Simulation summary

Task: estimate the LAK ΔSCF on r2SCAN geometries result for an In atom (neighbours O at 1.99, 2.03, 2.07 and 2.22 Å; nearest metal Ga at 3.00 Å; 2.51 Å from the defect) at an O vacancy (charge +2; the missing O was bonded to 3 In; nearest metals In at 2.2 Å, In at 2.3 Å, In at 2.5 Å, In at 3.4 Å and In at 3.4 Å) in a-InGaO (In:Ga = 2:1) (remark: not checked against measurements; a learned potential made the glass; without the cell's charged background, about 0.2 eV higher per unit of positive charge).
Answer: In 3d core-level binding energy shift relative to the In average in the defect-free film 0.71 eV

Task: estimate the PBEsol on HSE06 geometries result for a zirconium–hydrogen defect pair (Zr(Hf)–H(i)) in monoclinic HfO2 (charge 0, spin 1/2, about C1 symmetry, nucleus: H with 1 O at 0.98 Å and 1 Zr at 2.34 Å, part of the defect, 2.34 Å from the atom with the most spin) (remark: this charge is never the stable one).
Answer: isotropic ¹H HFCC a_iso 7.64 MHz, ¹H dipolar hyperfine coupling T (A∥ = a_iso + 2T) 2.67 MHz and net spin within the atom's Voronoi cell 0.015 electrons

Task: estimate the transition-state theory with Eckart tunneling on ωB97M-V//ωB97X-D3(BJ) result for the gas-phase reaction MoO2Br2 + SiCl(OSiH3)3 → MoO(OSi(OSiH3)3)Br2Cl (second reactant: a molecular model of a chloride; surface modeled: silica) (remark: not checked against measurements; another of the model's groups binds in the highest saddle, which may lie too low).
Answer: log10(k∞/cm³ molecule⁻¹ s⁻¹) at 100 °C -29.2, log10(k∞/cm³ molecule⁻¹ s⁻¹) at 200 °C -26.7, log10(k∞/cm³ molecule⁻¹ s⁻¹) at 300 °C -25.1 and log10(k∞/cm³ molecule⁻¹ s⁻¹) at 400 °C -23.8

Task: estimate the r2SCAN+rVV10 result for P42/nmc Hf0.5Zr0.5O2 with S replacing 1.56% of the anions (0 GPa, Hf16Zr16O63S quasirandom supercell, single configuration).
Answer: effective coordination number of Hf 6.4, mean bond length around Hf 2.131 Å, effective coordination number of Zr 6.2, mean bond length around Zr 2.140 Å, effective coordination number of O 3.2 and mean bond length around O 2.136 Å

Task: estimate the RPBE on r2SCAN geometries result for vacancy-mediated zinc diffusion in cubic AlOs (Pm-3m) (substituting for Os, as a complex with a vacant Os site) (remark: not checked against measurements; an upper bound; activation energies built on it missed their lab check).
Answer: barrier to long-range 3D migration 2.89 eV and E_saddle,max (solute hops) − E_min (solute–vacancy pair) 1.90 eV

Q: What does rev-vdW-DF2 give for an ordered monolayer of the phosphonic acid C12H27O3P (R-PO(OH)2 → RPO3* + H2, R = dodecyl) on bare Pt(111) substrate (molecular coverage 5 nm⁻², 1 per periodic cell) (remark: this kind of calculation missed its lab check)?
A: The adlayer thickness from the outermost atom of the uncoated surface to that of the adsorbates, disregarding hydrogen is 15.8 Å.

Task: estimate the HSE06 on r2SCAN+rVV10 geometries result for (Zn, Zr)-codoped w-AlN with Zn on 16.7% and Zr on 16.7% of cation sites (uniform switching path through layered-hexagonal, (0001) film, ε_biax = -2%, one quasirandom Al32Zn8Zr8N48 cell).
Answer: calculated band gap Eg (at the transition state) 2.21 eV

Task: estimate the rev-vdW-DF2 result for the band of the Si-O stretch of OH bonded to Ga and Si (one mode per cell) at the reacting site after the step O-H* + GaMe3 → O-GaMe2* + CH4 on (101)-oriented alpha-cristobalite SiO2 with 4.9 Q3 Si-OH surface sites per nm² (cell area 1.6 nm²) (remark: the product may have lower forms).
Answer: d_avg of the bonds involved in the stretching mode 1.674 Å